Computed values

Task: estimate the LAK on r²SCAN geometries result for an In atom (bonded to 5 O; 3.26 Å from the defect) at an O vacancy (charge +2; the missing O was bonded to 1 In and 3 Zn; nearest metals Zn at 1.8 Å, Zn at 2.0 Å, In at 2.7 Å, Zn at 2.7 Å and In at 3.3 Å) in amorphous In-Zn oxide (In:Zn = 2:1) (remark: such values missed their lab check, which had only other elements; a learned potential made the glass).
Answer: ¹¹⁵In NMR quadrupolar coupling parameter C_Q 258 MHz

Task: estimate the r²SCAN result for an In atom (bonded to 5 O at 2.08 to 2.22 Å) (the lower in coupling of 2 such) in a-InZnO (In:Zn = 5:1) (defect-free, quenched sample 5) (remark: such values missed their lab check, which had only other elements; a learned potential made the glass).
Answer: ¹¹⁵In NMR quadrupolar coupling parameter C_Q 242 MHz and quadrupolar asymmetry parameter ηQ 0.29